Simulation summary

Task: estimate the r²SCAN result for BaGeSi (P2₁3, cubic).
Answer: atomic volume 26.6 Å3/atom

Q: What does SevenNet-0 (machine-learned potential) give for Ni₃Y₂ (Cmce, orthorhombic)?
A: The atomic volume is 17.7 Å3/atom.

Q: What does PET-OMAD-S (machine-learned potential) give for BaSrRu2O6 (P63/mmc)?
A: The atomic volume is 12.8 Å3/atom.

Q: What does revTPSS give for GeSb2S4 (R-3m) (remark: doubtful: it includes the strain energy of another functional's geometry)?
A: The heat of formation is -0.09 eV/atom.